Calculations on orthorhombic ordered SrAu2Ga1.5Al0.5 (C222) with GGA-PBEsol yield a mean density of states in a window of roughly ±0.4 eV centred on E_F of 0.436 states/eV per atom.
Calculations on the (100) face of tetragonal Ra2TeF2 (I4/mmm) (film thickness 8.9 Å) with HSE06 yield a computed bandgap of 0.95 eV.
Calculations on a Ta_Nb center (next to 6 C) in trigonal Nb2W4C3N3 (P3m1) (doped with 16.7% tantalum) with r²SCAN yield a cell parameter a of 2.929 Å, a unit-cell parameter c of 17.18 Å, an average of the 6 shortest interatomic distances from the doping site of 2.287 Å and a per-atom volume change ΔV/V_0 of -0.040 %.
Calculations on a N_O center (site 4 of 4) in monoclinic TiSi3O8 (P2/m) (doped with 12.5% nitrogen) with r²SCAN yield a cell parameter a of 4.314 Å, a lattice parameter b of 2.755 Å, a unit-cell parameter c of 8.677 Å, an average of the 3 shortest interatomic distances from the doping site of 1.827 Å and a per-atom volume change ΔV/V_0 of 1.841 %.
Calculations on the (100) face of tetragonal Cs3H2F (I4/mmm) (film thickness 6.5 Å) with LDA yield an ionisation energy of 2.35 eV.
With rVV10, we obtain for Sb substituting for Ta (site 3 of 4) in Ta4MoSe10 (Cm) (1 in 12) a mean density of states in a window of roughly ±0.4 eV centred on E_F of 0.528 states/eV per atom.
Calculations on a Mg_i^{0} center in rhombohedral Mg6Ga5N (R-3c) (24-atom supercell, elemental reference states) with PET-MAD-S 1.6 (machine-learned potential) yield a defect formation enthalpy ΔH_f of 1.18 eV.
Calculations on orthorhombic ZrTa5NiGe2 (Amm2) with PET-OMat-S (machine-learned potential) yield a v_t (polycrystal) of 2.469 km/s and a θ_D from the mean sound velocity of 318.6 K.
Calculations on monoclinic CdTa2O6 (C2/m) with r²SCAN yield a ΔE_f of -2.74 eV atom⁻¹.
Calculations on Ba3GeO (I4/mcm) with HSE06 yield a cell volume per atom of 30.9 Å³/atom.
Calculations on tetragonal Ti3MnFe2 (P4/mmm) with PBEsol+DMFT yield a maximum dynamically screened moment of a d shell in the paramagnetic state of 0.388 μ_B and a max. instantaneous d moment of 1.884 μ_B.
Calculations on Mn substituting for Ru in CaRuRhC2 (I-4m2) (1 in 5) with GGA-PBEsol yield a ΔE_sub of -0.57 eV.
Calculations on Rb2As2SSe3 (P1) with sX-LDA yield a computed widest gap in the density of states around E_F of 1.925 eV and a computed energy separation between the highest filled and lowest empty states of 1.925 eV.
With r²SCAN, we obtain for the (010) face of monoclinic Bi3AsSe2 (C2/c) (film thickness 13.8 Å) a mean density of states in a window of roughly ±0.2 eV centred on E_F of 0.427 states/eV per atom.
Calculations on Sb substituting for Si (site 3 of 3) in Co2Ni3Si10 (I4/mmm) (5% Sb) with rVV10 yield a mean density of states in a window of roughly ±0.4 eV centred on E_F of 0.215 states/eV per atom.
With DD-r²SCANH, we obtain for CdZn2Te3 (P3m1) a computed widest gap in the density of states around E_F of 1.994 eV and a computed energy separation between the highest filled and lowest empty states of 1.994 eV.
With OFR2, we obtain for the (11-20) face of rhombohedral Zr2GaC (R-3m) (film thickness 9.9 Å) a mean density of states in a window of roughly ±0.2 eV centred on E_F of 0.635 states/eV per atom.
Calculations on the (010) face of orthorhombic Al2B3As3Sb2 (Imm2) (film thickness 7.5 Å) with r²SCAN (remark: doubtful: the cells may differ in a second way, such as a distortion that only some of them made, so their differences needn't come from the stated change) yield a workfunction of 4.46 eV.
With GGA-PBEsol, we obtain for a neutral Ni-on-Ge antisite in FeNi6Ge (P4/mmm) (32-atom cell) a mean density of states in a window of roughly ±0.4 eV centred on E_F of 0.962 states/eV per atom, an electron spin polarization in an energy window around E_F of -37.48 %, a M_tot per cell of 21.96 μ_B and a largest on-site spin moment of 2.851 μ_B.
With GGA-PBEsol, we obtain for orthorhombic La3Pt4Ge4 (Immm) a mean density of states in a window of roughly ±0.4 eV centred on E_F of 0.666 states/eV per atom.
With LDA, we obtain for orthorhombic NbWS3Te (Pmm2) a mean density of states in a window of roughly ±0.4 eV centred on E_F of 0.465 states/eV per atom.
With HISS, we obtain for a (0001) thin film of Zr3In (roughly 10 Å in thickness, outermost In sites occupied by Al) a workfunction of 4.05 eV.
Calculations on the (11-20) face of rhombohedral SrMgPd2 (R-3m) (film thickness 4.5 Å) with r²SCAN+rVV10 (remark: doubtful: it includes the strain energy of another functional's geometry) yield a surface energy γ of 1.07 J/m^2.
With GGA-PBEsol, we obtain for the (100) surface of CdHg2SeTe2 (Cmc21) (20.2 Å film) a computed bandgap of 0.40 eV.
Calculations on Zn substituting for Pt (next to 12 Cu) in Pt3AgCu8 (Pmmm) (1 in 12) with GGA-PBEsol yield a mean density of states in a window of roughly ±0.4 eV centred on E_F of 0.390 states/eV per atom.
Calculations on an As_Si center (9-fold site) in hexagonal MgRh6Si4 (P-6m2) (site fraction 1/12) with r²SCAN yield a ΔE_sub of 1.01 eV.
Calculations on the (100) face of orthorhombic Ta4Ga2N (Pbam) (film thickness 10.8 Å) with HSE06 yield a workfunction of 4.41 eV.
Calculations on tetragonal Mg3Pt12Bi (P4/mmm) with r²SCAN yield a mean density of states in a window of roughly ±0.4 eV centred on E_F of 0.641 states/eV per atom.
Calculations on a V_Au^{0} center (site 2 of 5) in triclinic Mg2Au9 (P-1) (supercell size: 33 atoms, chemical potential limit: Mg-rich) with HSE06 (remark: doubtful: it includes the strain energy of another functional's geometry) yield a defect formation enthalpy ΔH_f of 0.37 eV.
Calculations on an Ag_i^{0} center in triclinic CsAg3Br6 (P1) (30-atom supercell, elemental reference states) with HSE06 (remark: doubtful: it includes the strain energy of another functional's geometry) yield a defect formation enthalpy ΔH_f of -0.94 eV.
Calculations on rock-salt ThN with r²SCAN+SOC yield a mean density of states in a window of roughly ±0.2 eV centred on E_F of 0.470 states/eV per atom and a Fermi velocity averaged over the Fermi surface of 7.377 10⁵ m/s.
With HISS+SOC, we obtain for an atomically thin sheet of trigonal La2PbI2 (P-3m1) (thickness of 3 layers) (remark: doubtful: the gap is so narrow that the bands may be inverted) a directionally averaged hole effective mass (harmonic mean) of 0.341 m₀.